DFT results

Task: estimate the DFT (PBEsol) result for off-center O on Ni's site in Ni2Al3 [P-3m1] (remark: not checked against measurements; a lower pair with a displaced host atom isn't counted).
Answer: formation energy above that of the most favorable O site, at the Ni-rich extreme where the formation energy of a native defect falls to zero 0.27 eV

Task: estimate the RPBE result for a complex of the W vacancy and an O interstitial (V_W–O_i) in hexagonal Al5W [P6_322] (remark: not checked against measurements).
Answer: formation energy above that of the most favorable O site, at the Al-rich extreme where the formation energy of a native defect falls to zero 0.60 eV, formation energy above that of the most favorable O site, at the W-rich extreme where the formation energy of a native defect falls to zero 3.00 eV and defect formation energy relative to the lowest-energy O site, with chemical potentials halfway between their extremes 1.80 eV

Task: estimate the DFT (PBEsol) result for interstitial O next to a vacancy of Al in PdAl [P213] (remark: not checked against measurements; a lower pair with a displaced host atom isn't counted; only metastable, as the same atoms are lower as a pair).
Answer: formation energy above that of the most favorable O site, at the Pd-rich extreme where the formation energy of a native defect falls to zero 0.70 eV, formation energy above that of the most favorable O site, at the Al-rich extreme where the formation energy of a native defect falls to zero 3.19 eV and defect formation energy relative to the lowest-energy O site, with chemical potentials halfway between their extremes 1.59 eV

Q: What does DFT (r2SCAN) give for interstitial O next to a vacancy of Al in Pd2Al3 [P-3m1] (vacancy on the 1a Al site) (remark: not checked against measurements; a lower pair with a displaced host atom isn't counted; only metastable, as the same atoms are lower as a pair)?
A: The formation energy above that of the most favorable O site, at the Pd-rich extreme where the formation energy of a native defect falls to zero is 2.19 eV, the formation energy above that of the most favorable O site, at the Al-rich extreme where the formation energy of a native defect falls to zero is 3.52 eV and the defect formation energy relative to the lowest-energy O site, with chemical potentials halfway between their extremes is 2.64 eV.